Computed values

We ran r²SCAN+rVV10 on cubic Ge(111) covered by cubic LaPb3(111) and found that its shortest distance across is 2.85 Å and its interface dipole is -1.29 eV.